According to r²SCAN, an O atom (bonded to 1 In and 2 Ga; 2.82 Å from the defect) at interstitial H (charge +1; as a hydroxyl; nearest metals Ga at 2.5 Å, Ga at 2.6 Å, Ga at 2.6 Å, In at 2.8 Å and In at 2.9 Å) in a-In-Ga-O (cation ratio In:Ga = 2:1) (remark: not checked against measurements; a learned potential made the glass; without the cell's charged background, about 0.2 eV higher per unit of positive charge; with the core hole its sign may differ) has an initial-state contribution to the O 1s binding energy shift from the average over O atoms in the defect-free film of -0.21 eV and an initial-state O 1s core-level binding energy shift relative to the same atom in the defect-free structure of -0.04 eV.

At the RPBE//rev-vdW-DF2 level, the copper (111) surface with adsorbed AlCl (supercell area of 0.9 nm²) (remark: not checked against measurements; the surface itself rearranges; at best metastable in rev-vdW-DF2) shows an average adsorption energy per adsorbate at a coverage of 13.3 nm⁻² (negative if bound) of -1.09 eV.

According to HSE06 on r²SCAN+rVV10 geometries, polar orthorhombic (Pca21) ZrO2 (clamped to the polar phase's (111) plane at -2% biaxial strain, in its own lowest orientation) (remark: not checked against measurements) has a highest occupied electronic level measured from that of the polar Pca2_1 film, with energies lined up at the anions of 0.00 eV and a CBM relative to the polar Pca21 film's CBM, anion-aligned of 0.01 eV.

According to r²SCAN, a Zn atom (bonded to 4 O; 3.03 Å from the defect) at interstitial H (charge -1; as a hydroxyl; nearest metals Zn at 2.4 Å, Zn at 2.4 Å, Zn at 2.5 Å, Ga at 2.8 Å and In at 3.0 Å) in amorphous InGaZnO_x (In/Ga/Zn molar ratio 1/1/2) (remark: not checked against measurements; a learned potential made the glass; it may ionize in a larger cell; metals trap two of the electrons, and in HSE06 such forms are almost never as stable as charge +1; without the cell's charged background, about 0.2 eV higher per unit of positive charge; with the core hole its sign may differ) has an initial-state contribution to the Zn 1s binding energy shift from the average over Zn atoms in the defect-free film of -0.44 eV and an initial-state Zn 1s core-level binding energy shift relative to the same atom in the defect-free structure of 0.10 eV.